{"compound": "CdNi2O4", "space_group": "I41/amd", "method": "spin-polarised G0W0@HSE06", "energy of the lowest unoccupied d state relative to the CBM (G0W0 on HSE06) [eV]": 0.00}